Q: What does DFT-r2SCAN give for the (20-21) surface of Ti2AuO (P63/mmc)?
A: The surface energy γ is 1.38 J/m2.

Task: estimate the DFT-r2SCAN result for trigonal Zr2CoAs2 (P-3m1).
Answer: volume 17.5 Å³ per atom

Q: What does DFT-r2SCAN give for the (001) surface of Co2Cr3O12 (P21/c) (on: cation)?
A: The E_ads (CO, metal/metalloid ion site) is -1.29 eV, the E_ads (H2O, metal/metalloid ion site) is -1.52 eV and the adsorption energy difference (CO minus H2O) at a metal or metalloid cation site is 0.23 eV.

Task: estimate the r²SCAN+rVV10 result for CsTa4Te6 (P-1).
Answer: calculated density 7.45 g/cm³, formation energy with respect to competing phases 6 meV per atom, cohesive energy 5.02 eV atom⁻¹ and density of states at the Fermi energy 0.28 per eV per atom

Task: estimate the r²SCAN+rVV10 result for trigonal Li19Ga8C48 (P-3m1).
Answer: calculated density 2.74 g/cm³

Q: What does DFT-r2SCAN give for tetragonal CoNi2OsIr4Pt2 (P4/mmm)?
A: The compression modulus is 286 GPa.

Q: What does DFT-r2SCAN give for tetragonal Zn2H2O (I-4m2)?
A: The net magnetic moment μ is 0.00 μB/atom.

Task: estimate the DFT-r2SCAN result for hexagonal AlTaN2 (P63/mmc).
Answer: volume 9.5 Å³ per atom

Q: What does DFT-r2SCAN give for a (0001) slab of rhombohedral ErPt6Ga3 (R-3c) (another cut)?
A: The surface energy γ is 1.15 J/m2.

Task: estimate the DFT-r2SCAN result for the point defect v_Ni^{×} in orthorhombic Ni2Pd4GaSi5 (Pmn21) (Ni-rich).
Answer: formation energy E_f 1.93 eV

Q: What does DFT-r2SCAN give for ScAl (P4) (remark: the magnetic order is undecided)?
A: The largest atomic magnetic moment is 0.61 μ_B, the μ0M is 0.02 T and the abs(P(EF)) is 10 %.

Q: What does DFT-PBEsol give for Li11Ti24N36 (Pmmm)?
A: The formation energy from the elements is -1.50 eV atom⁻¹.

Task: estimate the G0W0 with spin-orbit coupling result for BaV2O6 (Pmc21).
Answer: computed VBM–CBM gap 5.15 eV

Q: What does DFT-r2SCAN give for orthorhombic Ba4Pd (Cmcm) (element: Pd)?
A: The γ (most stable face and termination) is 0.24 J/m2, the work function Φ for the most stable facet and termination is 2.31 eV and the exposed Pd fraction on the most stable surface (top view) is 0.00 %.

Task: estimate the r²SCAN+rVV10 result for tetragonal HfTe4 (P4/mcc).
Answer: compression modulus 32 GPa

Q: What does DFT-r2SCAN give for rhombohedral AgInSe2 (silver indium diselenide) (R-3m)?
A: The calculated density is 7.00 g/cm³, the formation energy with respect to competing phases is 66 meV per atom, the cohesive energy is 3.05 eV atom⁻¹ and the density of states at the Fermi energy is 0.15 per eV per atom.
Experimentally, AgInSe2 (I-42d) has a cohesive energy of 3.122 eV per atom (heat of atomization). Experimentally, AgInSe2 (chalcopyrite, I-42d) has a density of 5.81 g/cm³ (X-ray).

Task: estimate the DFT-r2SCAN result for trigonal AgTi3Te6 (P-31m).
Answer: volume 27.6 Å³ per atom

Q: What does r²SCAN+U give for monoclinic Fe5O7 (Cm)?
A: The calculated density is 5.54 g/cm³ and the formation energy with respect to competing phases is 126 meV per atom.

Q: What does DFT-r2SCAN give for a (221) slab of orthorhombic CaLa2SiO6 (Cmc21)?
A: The surface energy γ is 0.93 J/m2.

Q: What does DFT-r2SCAN give for h-yttrium indium oxide?
A: The calculated density is 5.97 g/cm³, the formation energy with respect to competing phases is 4 meV per atom and the cohesive energy is 5.85 eV atom⁻¹.

Task: estimate the r²SCAN+rVV10 result for a (10-10) slab of rhombohedral RbBa6SrBi3Te3 (R3) (remark: may be polar).
Answer: surface energy γ 0.60 J/m2

Q: What does DFT-r2SCAN give for Sm3BCN4 (Imm2)?
A: The calculated density is 7.78 g/cm³, the formation energy with respect to competing phases is 107 meV per atom and the density of states at the Fermi energy is 0.14 per eV per atom.

Q: What does DFT-r2SCAN give for Sr4AgO6 (C2/c)?
A: The G-modulus is 48 GPa and the elastic modulus (E) is 124 GPa.

Task: estimate the RPBE result for the (0001) surface of Ir7N2 (P-3m1).
Answer: RPBE-calculated hydrogen adsorption energy ΔE_H* -0.66 eV